## tetragonal Li2O [P4_2/mnm], (001) biaxial strain, ε = +1%
PBEsol results
a-axis lattice constant: 4.331 Å
cell length c: 3.053 Å
density ρ: 1.733 g/cm^3
mean nearest-neighbour distance: 1.908 Å
shortest O nearest-neighbour distance: 1.908 Å
largest O–ligand distance in the first coordination shell: 1.914 Å
measured: unstrained Li2O (Fm-3m): density = 2.012 g/cm³ (given as specific gravity)

## rhombohedral HfV2C2 [R-3m]
PBEsol results
volume per atom: 11.4 Å³/atom